Calculated properties

beta-PtTi | LDA (remark: doubtful: it includes the strain energy of another functional's geometry) | total energy with respect to the Pmma structure 178.4 meV/atom
Pd2YZn in P63/mmc, #194 | HSE06 (remark: doubtful: it includes the strain energy of another functional's geometry) | total energy with respect to the Pmma structure -136.1 meV/atom